First-principles data

We ran PBE+D3 on GaAl₂InO₆ in #146 (biaxial ε_∥ = +3%, (0001) plane) and found that its energy relative to the unstrained cell is 24.30 meV/atom and its mean in-plane stress, positive in tension is 12.48 GPa.
We ran MS2 on CuAu in #221 (remark: doubtful: it includes the strain energy of another functional's geometry) and found that its formation energy is -0.02 eV/atom. When CuAu (phase not stated) is measured, the formation enthalpy is -4.46 kcal/mol (298.15 K).
We ran DFT (r2SCAN) on Ca2H3NO6 in P-62m and found that its mean electronic relative permittivity is 2.832, its long-wavelength refractive index (mean over directions) is 1.683 and its birefringence (extraordinary less ordinary index) is -0.104.
We ran AM05 on Hg2AsF in P-6m2 and found that its density of states within about 0.2 eV of the Fermi level is 0.277 states/eV per atom and its mean Fermi velocity is 5.849 10⁵ m/s.
We ran GLLB-SC on tetragonal ZrOS (-3.6% biaxial strain in (110), no Poisson relaxation) and found that its calculated band gap is 1.43 eV.
We ran DFT (PBE) on GaCaLiAs₂ in #156 (-3.6% biaxial strain in (0001), no Poisson relaxation) (remark: without LO-TO splitting) and found that its highest zone-center phonon is 408 cm-1.
When Al₄GaSb₅ in #44 (biaxial ε_∥ = +1.5%, (100) plane) is calculated with HSE06@PBE (remark: doubtful: the k-mesh, or the interpolation on it, may be too coarse), the calculated smallest direct gap is 1.553 eV. Measurements on Al0.8Ga0.2Sb (alloy, F-43m) find a band gap of 1.49 eV (300 K, cast ingot, p-type 8.6e17 to 2.8e18 cm-3, optical).
We ran GLLB-SC on ZnCdTe₂ in #8 and found that its hole mass (harmonic mean over directions) is 0.242 m_e.
We ran rev-vdW-DF2 on InS in #12 (biaxial ε_∥ = +0.5%, (001) plane) and found that its hole mass (harmonic mean over directions) is 0.303 m_e.
We ran optB88-vdW on Bi4P2Te5Se in P3m1 (-1% biaxial strain in the (10-10) plane) and found that its volume is 30.9 Å³/atom.
We ran MACE-MPA-0 (machine-learned potential) on Pb2ZrSiO6 in Amm2 and found that its lowest optical phonon at the zone centre (negative if imaginary) is 43.07 cm⁻¹.
When Al₃PAsSb in #156 ([112̄0] axis strained by +2%, remaining dimensions unchanged) is calculated with PBE0, the calculated band gap is 1.78 eV.